With HSE03, we obtain for As1 Ba2 (space group I4/mmm) (biaxially strained by +3% in the (100) plane) a N(E) within ~0.2 eV of E_F of 0.411 states/eV per atom, an E(ε) − E(0) of 14.33 meV per atom and an average in-plane stress (tensile positive) of 1.964 GPa.

Calculations on Hf2S (dihafnium sulfide) (space group P63/mmc) (biaxially strained by -2.4% in the (10-10) plane) with DFT-HSE06 yield a N(E) within ~0.2 eV of E_F of 0.278 states/eV per atom, an E(ε) − E(0) of 20.21 meV per atom and an average in-plane stress (tensile positive) of -6.808 GPa.